{"formula": "BiAs3S6", "sg": "Pmc21", "xc": "HSE06+D3(BJ)", "remark": "doubtful: it includes the strain energy of another functional's geometry", "mixing energy relative to As2S3 and Bi2S3 in the Pnma structure [meV per atom]": 22.19}
{"formula": "BiAsS3", "sg": "Pmn21", "xc": "DFT (LDA)", "remark": "doubtful: it includes the strain energy of another functional's geometry", "mixing energy relative to As2S3 and Bi2S3 in the Pnma structure [meV per atom]": 49.28}